Simulation summary

Formula	Symmetry	System	Theory	Remark	Formation enthalpy [eV]
CaF2-type CoSi2	-	neutral cobalt-on-silicon antisite defect, 48-atom cell, Si-rich	AM05	doubtful: it includes the strain energy of another functional's geometry	3.19
AlB2N3	Cmc2_1, No. 36	neutral nitrogen self-interstitial, 48-atom cell, from the pure elements	r2SCAN meta-GGA	doubtful: it includes the strain energy of another functional's geometry	4.05
Nb2Ti2CN3	Cmmm, No. 65	neutral vacancy on the nitrogen sublattice (next to 2 Nb and 4 Ti), 32-atom cell, from the pure elements	r2SCAN meta-GGA	doubtful: it includes the strain energy of another functional's geometry	2.24
Ge3C	P3m1, No. 156	neutral vacancy on the germanium sublattice (site 6 of 6), 32-atom cell, Ge-rich	MS2	doubtful: it includes the strain energy of another functional's geometry	-0.14
CdZn4Se5	Cm	neutral Se vacancy (site 3 of 5), 30-atom cell, from the pure elements	PET-OMat-S (machine-learned potential)	-	3.56
HfZrO3Te	-	neutral Hf vacancy in a sheet, 24-atom cell, from the pure elements	MACE-MPA-0+D3(BJ) (machine-learned potential)	-	7.25
Cd3SeTe2	P3m1, No. 156	neutral vacancy on the selenium sublattice, 24-atom cell, from the pure elements	revPBE	doubtful: it includes the strain energy of another functional's geometry	2.29
Ti2SiGe	P2/m	neutral Si vacancy, 24-atom cell, from the pure elements	MACE-MPA-0 (machine-learned potential)	-	1.65
Ta2W2CN3	Cmm2, No. 35	neutral vacancy on the carbon sublattice, 32-atom cell, from the pure elements	r2SCAN meta-GGA	-	3.14
Ga3AlAs2Bi2	P3m1, No. 156	neutral vacancy on the gallium sublattice (site 2 of 3), 32-atom cell, from the pure elements	DFT (PBE)	-	1.25
LaYTa2O8	P2, No. 3	neutral tantalum self-interstitial, 24-atom cell, from the pure elements	DFT (PBE)	doubtful: it includes the strain energy of another functional's geometry	5.33
ZrTi2N3	P-3m1	neutral N vacancy (next to 6 Ti), 24-atom cell, from the pure elements	DFT (PBEsol)	doubtful: it includes the strain energy of another functional's geometry	3.47
Tl3AsSe2S	Cm, No. 8	neutral vacancy on the selenium sublattice, 28-atom cell, from the pure elements	DFT (PBEsol)	doubtful: it includes the strain energy of another functional's geometry	1.47
In3As2Sb	P1, No. 1	neutral vacancy on the indium sublattice (site 5 of 6), 24-atom cell, from the pure elements	SevenNet-0+D3(BJ) (machine-learned potential)	-	2.00
Ga3Al3N5P	P3m1	neutral Al interstitial, 36-atom cell, from the pure elements	SCAN	doubtful: it includes the strain energy of another functional's geometry	3.61
Cu2Al3	P-3m1, No. 164	neutral oxygen interstitial defect, 30-atom cell, Cu-rich	MACE-MPA-0 (machine-learned potential)	-	-2.77
CaO	I4/mmm, No. 139	neutral hydrogen interstitial defect, under +3% of biaxial strain in the (001) plane, 32-atom cell, O-rich	MACE-MPA-0 (machine-learned potential)	-	0.78
MgZnSn2O6	R3	neutral Zn vacancy, 40-atom cell, from the pure elements	SevenNet-0 (machine-learned potential)	-	4.94
BeZnO2	I-42d, No. 122	neutral vacancy on the oxygen sublattice, 32-atom cell, from the pure elements	MACE-MPA-0 (machine-learned potential)	-	5.37
Si4CGe3	Cm, No. 8	neutral copper interstitial defect, 32-atom cell, from the pure elements	DFT-LDA	doubtful: it relaxed to a cell whose proportions differ from the given one's by over 8%	0.26
Cd2SSe	P-4m2, No. 115	neutral sulfur-on-selenium antisite defect, 32-atom cell, from the pure elements	DFT (PBE)	-	-0.05
ZrO2	P4_2/nmc, No. 137	neutral lithium interstitial defect, 48-atom cell, Zr-rich	DFT (PBEsol)	-	1.51
Sc5Ta5Ge6	Pm, No. 6	neutral vacancy on the tantalum sublattice (site 1 of 4), 32-atom cell, from the pure elements	r2SCAN+D3(BJ)	doubtful: it includes the strain energy of another functional's geometry	2.09
GeSi5	Cmc2_1, No. 36	neutral vacancy on the silicon sublattice (site 2 of 5), 36-atom cell, Ge-rich	DFT-LDA	doubtful: it includes the strain energy of another functional's geometry	3.86